crystal  system  method  remark  C_Q (e²qQ/h) of ¹¹⁵In [MHz]
amorphous InGaZnO4 of low density (5.24 g/cm³)  In atom (bonded to 5 O at 2.02 to 2.24 Å), defect-free, quenched sample 3  LAK on r²SCAN geometries  such values missed their lab check, which had only other elements; a learned potential made the glass  -192